{"formula": "monoclinic V3SrO8 (100)", "sg": "C2/m, No. 12", "case": "12.9 Å film", "xc": "SOGGA", "work function [eV]": 4.92}
{"formula": "tetragonal ordered W0.5Mo0.5 (100)", "sg": "P4/nmm, No. 129", "case": "11.1 Å film", "xc": "HSE06", "work function [eV]": 4.71}
{"formula": "hexagonal Co5Mo (10-10)", "sg": "P-62m, No. 189", "case": "3.8 Å film", "xc": "HSE06", "remark": "doubtful", "work function [eV]": 4.22}
{"formula": "LaZrPd2Sb2", "case": "(11-20) film, about 9 Å thick (on the ordered crystal's own axes), with Gd for the outermost La", "xc": "PBEsol", "work function [eV]": 3.95}
{"formula": "Zr3Ir2NiZnAl2", "sg": "Amm2", "case": "(010) surface, 6.1 Å film", "xc": "HSE06", "work function [eV]": 3.64}
{"formula": "Al5Cu4Rh", "case": "slab model of the (110) surface, about 9 Å thick ({310} on the underlying cubic axes)", "xc": "AM05", "work function [eV]": 4.03}
{"formula": "HfCu2", "sg": "P6/mmm", "case": "(10-11) surface, 15.6 Å film", "xc": "HSEsol", "work function [eV]": 4.19}
{"formula": "Hf2ZnC", "sg": "Cmcm", "case": "(001) surface, 6.7 Å film", "xc": "PBEsol", "work function [eV]": 4.06}
{"formula": "cubic GaCu2Zr (110)", "sg": "Fm-3m, No. 225", "case": "6.5 Å film", "xc": "HISS", "work function [eV]": 4.45}
{"formula": "α-ruthenium(III) iodide", "sg": "R-3, No. 148", "case": "2D slab, 2 layers", "xc": "rVV10", "work function [eV]": 5.45}
{"formula": "orthorhombic PdPt3W2 (110)", "sg": "Pmm2, No. 25", "case": "9.0 Å film", "xc": "r2SCAN", "work function [eV]": 5.27}
{"formula": "AlPtCa", "case": "slab model of the (100) surface, about 7 Å thick, with Ga for the outermost Al", "xc": "HISS+SOC", "remark": "doubtful", "work function [eV]": 4.06}
{"formula": "tetragonal W3Nb2Ta (110)", "sg": "P4/mmm, No. 123", "case": "4.5 Å film", "xc": "LDA", "work function [eV]": 4.43}
{"formula": "tetragonal GaNi4Pt4 (110)", "sg": "I4/mmm, No. 139", "case": "11.1 Å film", "xc": "GAM", "remark": "doubtful", "work function [eV]": 5.08}
{"formula": "monoclinic ordered W0.5Mo0.5STe", "sg": "Pm, No. 6", "case": "2D slab, 2 layers", "xc": "TASK", "remark": "doubtful", "work function [eV]": 5.82}
{"formula": "trigonal In2Hf6N (10-10)", "sg": "P-3m1, No. 164", "case": "10.8 Å film", "xc": "r2SCAN+SOC", "work function [eV]": 4.15}
{"formula": "hexagonal AlPtMg2 (11-20)", "sg": "P6_3/mmc, No. 194", "case": "10.9 Å film", "xc": "optPBE-vdW", "work function [eV]": 4.34}
{"formula": "hexagonal MoFe2 (10-10)", "sg": "P6_3/mmc, No. 194", "case": "4.0 Å film", "xc": "HSEsol", "remark": "doubtful", "work function [eV]": 4.29}
{"formula": "cubic FeRuZrSc (110)", "sg": "F-43m, No. 216", "case": "11.1 Å film", "xc": "HSE06", "remark": "doubtful", "work function [eV]": 4.13}
{"formula": "Zr2PtGe2", "sg": "P4/mbm", "case": "(100) surface, 13.1 Å film", "xc": "BEEF-vdW", "work function [eV]": 3.76}
{"formula": "tetragonal Au8Co (100)", "sg": "I4/mmm, No. 139", "case": "17.4 Å film", "xc": "PBEsol", "remark": "not the ground state", "work function [eV]": 5.13}
{"formula": "Pd3Te", "case": "slab model of the (110) surface, about 14 Å thick, with Zr for the outermost Pd", "xc": "HSEsol", "remark": "doubtful: the cells may differ in a second way, such as a distortion that only some of them made, so their differences needn't come from the stated change", "work function [eV]": 4.77}
{"formula": "ScNi8P2", "sg": "C2/m", "case": "(001) surface, 6.7 Å film", "xc": "r2SCAN+rVV10", "work function [eV]": 4.69}
{"formula": "tetragonal ZnPt2TiLa (100)", "sg": "I-4m2, No. 119", "case": "6.0 Å film", "xc": "r2SCAN", "work function [eV]": 3.59}
{"formula": "monoclinic Hf6C3N2O (100)", "sg": "C2/m, No. 12", "case": "6.8 Å film", "xc": "MS-B86bl", "work function [eV]": 2.29}
{"formula": "orthorhombic IrScY (001)", "sg": "Pnma, No. 62", "case": "12.8 Å film", "xc": "r2SCAN", "work function [eV]": 3.03}
{"formula": "U2SbN2", "sg": "P-3m1", "case": "(11-20) surface, 3.8 Å film", "xc": "PBEsol", "work function [eV]": 3.41}
{"formula": "cubic CrV (111)", "sg": "Fd-3m, No. 227", "case": "6.6 Å film", "xc": "r2SCAN+rVV10", "work function [eV]": 4.32}
{"formula": "Ag8Ge", "case": "(100) film, about 9 Å thick, with Au for the outermost Ag", "xc": "LDA", "work function [eV]": 5.17}
{"formula": "WRu2", "sg": "I41/amd", "case": "(001) surface, 11.7 Å film", "xc": "HSE06", "work function [eV]": 5.04}
{"formula": "Pd2AsTe", "sg": "P21/c", "case": "(100) surface, 8.1 Å film", "xc": "HSE06", "work function [eV]": 4.84}
{"formula": "monoclinic SnSbTe3", "sg": "P2_1/m, No. 11", "case": "2D slab, 2 layers", "xc": "optPBE-vdW", "work function [eV]": 5.04}